{"compound": "Ga dangling bond back-bonded to three N atoms near the interface of SiO2 on the polar faces of Al0.25Ga0.75N", "system": "0.6 Å into the Al0.25Ga0.75N from interface 1, the metal face, (0001), of Al0.25Ga0.75N against SiO2, total charge 0, reaction: Ga• + H2O → Ga-OH + H", "method": "LC-ωPBE", "remark": "one path at one site in one model; the released atom ends up bonded, not free; the end is hardly a minimum; the products have a lower arrangement; not checked against measurements", "energy of the final state with respect to the neutral dangling bond plus free H2O [eV]": -0.30}